Within r²SCAN+SOC, YInF6 (P4/mmm) (+0.75% biaxial strain in the (110) plane) is found to have a strain energy per atom of 0.855 meV atom⁻¹ and an average in-plane stress (tensile positive) of 0.959 GPa.
Within DFT (PBE), a 2D form of tungsten ditelluride (+1.6% in-plane uniaxial strain perpendicular to the shortest lattice vector, other dimensions fixed) is found to have a strain energy per atom of 2.569 meV atom⁻¹ and a uniaxial stress (tension positive) of 1.358 N/m.
Ta2MoVC4 (R-3m) (+1.5% biaxial strain in the (0001) plane) was studied in PET-OMAD-S (machine-learned potential), where its strain energy per atom equals 6.889 meV atom⁻¹ and its average in-plane stress (tensile positive) equals 7.131 GPa.
MoWO6 (P21/m, monoclinic) (+2% equibiaxial strain in (001), other strain components zero) was studied in rev-vdW-DF2, where its strain energy per atom equals 8.938 meV atom⁻¹ and its average in-plane stress (tensile positive) equals 5.688 GPa.
La4ZrSi2O12 (R-3) (-2.4% biaxial strain in the (0001) plane) was studied in r2SCAN meta-GGA, where its strain energy per atom equals 16.45 meV atom⁻¹ and its average in-plane stress (tensile positive) equals -9.263 GPa.
niobium oxytrichloride (P-421m, tetragonal) (+3.6% uniaxial strain parallel to [100]) was studied in r²SCAN+D3(BJ), where its strain energy per atom equals 0.718 meV atom⁻¹ and its uniaxial tensile stress (negative in compression) equals 0.380 GPa.
Mn3CdSe4 (P3m1, trigonal) (+1.6% equibiaxial strain in (0001)) was studied in MACE-MPA-0 (machine-learned potential), where its strain energy per atom equals 3.031 meV atom⁻¹ and its average in-plane stress (tensile positive) equals 1.096 GPa.
NbTa2Ge3Si3 (C2, monoclinic) (+1.5% uniaxial strain parallel to [100]) was studied in PET-OMat-S (machine-learned potential), where its strain energy per atom equals 2.734 meV atom⁻¹ and its uniaxial tensile stress (negative in compression) equals 3.682 GPa.
Within SevenNet-l3i5 (machine-learned potential), GeSn4 (R-3m, rhombohedral) (+1.2% uniaxial strain parallel to [010]) is found to have a strain energy per atom of 0.369 meV atom⁻¹ and a uniaxial tensile stress (negative in compression) of 0.298 GPa.
Ga3ScO6 (Cm, monoclinic) (+1% equibiaxial strain in (001)) was studied in PET-OMAD-S (machine-learned potential), where its strain energy per atom equals 1.263 meV atom⁻¹ and its average in-plane stress (tensile positive) equals 1.846 GPa.
A sheet of Ge2SSe (+1% biaxial strain in its plane) was studied in r2SCAN meta-GGA (remark: doubtful: it relaxed to a cell whose proportions differ from the given one's by over 8%), where its strain energy per atom equals 1.309 meV atom⁻¹ and its average in-plane stress (tensile positive) equals 0.464 N/m.
Within DFT-LDA, potassium phosphide (P63/mmc, hexagonal) (shear strain of +5.4% between the [1-100] and [0001] directions) is found to have a strain energy per atom of 1.768 meV atom⁻¹ and a shearing stress (τ) of 0.325 GPa.